Computed values

the gas-phase dissociative electron attachment e⁻ + InCl(NH3) → In(NH3) + Cl⁻; ωB97M-V//ωB97X-D3(BJ) (remark: not checked against measurements); thermochemical threshold at 0 K: 0.99 eV
gas-phase dissociative electron attachment e⁻ + AlMe2(NHMe) → AlMe2 + NHMe⁻; CCSD(T)//ωB97X-D3(BJ) (remark: not checked against measurements); thermochemical threshold at 0 K: 3.97 eV